La₇Bi₂SbN₂ [I4/mmm], neutral O interstitial, simulation box of 24 atoms by DFT (LDA) → DOS within ~0.4 eV of E_F 0.616 states/eV per atom
hafnium titanium molybdenum nitride (HfTi₂MoN₄) [P2/m] by DFT-r2SCAN → DOS within ~0.4 eV of E_F 0.446 states/eV per atom
Zr₇TaC₄N₄ [Pm], neutral N vacancy (site 3 of 4), simulation box of 32 atoms by DFT-r2SCAN → DOS within ~0.4 eV of E_F 0.300 states/eV per atom
Nb-W-Al compound Nb₅W₄Al [P4/mmm] by DFT-PBEsol → DOS within ~0.4 eV of E_F 0.634 states/eV per atom